crystal & space group & system & theory & remark & result \\
\hline
Al vacancy near the interface of pseudomorphic Al0.25Ga0.75N on GaN(0001) & - & 4.2 Å into the Al0.25Ga0.75N from interface 1, the Ga face, (0001), of GaN against Al0.25Ga0.75N, at a site bonded to 4 N, Fermi level at the VBM of GaN, against fcc Al & HISS & one site in one model; the defect moves or rebonds away from this site; a hybrid's energy for a metal is a doubtful reference; not checked against measurements & defect formation energy E_f for q = +4 6.09 eV; defect formation energy E_f for q = +3 6.62 eV; defect formation energy E_f for q = +2 8.15 eV \\
bare (111)-oriented iridium surface & - & ordered monolayer of the carboxylic acid C13H26O2 (R-COOH → RCOO* + ½ H2, R = dodecyl), coverage 5.24 molecules nm⁻², 1 per surface cell & r²SCAN+rVV10 on rev-vdW-DF2 geometries & not checked against measurements; a thicker slab probably binds a little more strongly & energy change per molecule on reaction of the gas with the uncoated surface (negative if energy is released) -1.78 eV \\
In_i near the a-HfO2/a-InGaZn4O7 interface & - & 4.4 Å into the amorphous InGaZn4O7 from interface 1, bonded to 5 O at charge +3 & HSE06 & one site in one model; shallow levels aren't counted; includes a wider rearrangement of the stack; the defect moves or rebonds away from this site & stable charge q between the valence and conduction band edges of a-InGaZn4O7 3 e \\
gaseous InCl(OH2) & - & name: aquachloroindium & binary-encounter-Bethe (BEB) theory on G0W0 levels//ωB97X-D3(BJ) & this method missed its lab check & σ_max (total electron-impact ionization) 10.8 Å² \\
reaction WBr5(a) + H(a) → WBr4(a) + HBr(a) on Si-terminated (112) tetragonal WSi2 precovered to 7.2 H per nm² & - & cell cross-section 1.24 nm^2 & harmonic transition-state theory on RPBE//rev-vdW-DF2 & the layer rearranges into a higher form than its reference, and a lower one may exist; the barrier may be too high, as the path starts above the reactants' lowest state; may be too fast, as any rise to the separated fragments isn't counted & log10 of the forward rate coefficient in s⁻¹ per surface site at 200 °C, for unit coverages of the reactants -8.7; log10 of the forward rate coefficient in s⁻¹ per surface site at 300 °C, for unit coverages of the reactants -4.8; log10 of the forward rate coefficient in s⁻¹ per surface site at 400 °C, for unit coverages of the reactants -2.1 \\
aqueous reaction GeF3-NHGe(OH)3 + F⁻ (Ge–N cleavage, cluster model of an oxidized Ge nitride surface) & - & associative pathway, 3 additional explicit waters, etchant concentration 1 mol/L & LC-ωPBE-D3(BJ)/SMD//B3LYP-D4 & this method missed its lab check; the change with temperature is unreliable & lg(k/s⁻¹) per bond from Eyring theory at 80 °C and c(etchant) = 1 mol/L 5.2 \\
GaN & P63mc & ordered alloy formed by replacing 1 out of every 2 Ga atoms with In, wurtzite-type, uncharged GaInN2 cell in space group P3m1 with full (0001) monolayers of In & r2SCAN & good to about 1 Å³ & ΔV per In atom vs. the undoped host 8.2 Å3 \\
the reaction Ru(Me-amd)2(CO)2* + O* → Ru(Me-amd)(CO)2* + CH3NC(CH3)(O)NCH3* on Ru(0001) & - & Me-amd: N,N'-dimethylacetamidinate & RPBE//rev-vdW-DF2 & the saddle is only one stage's, and another may be higher; the barrier may be far too high, as the path may not begin at the reactant's lowest pose; DFT didn't follow the whole path & activation energy relative to the separately adsorbed reactants 2.17 eV \\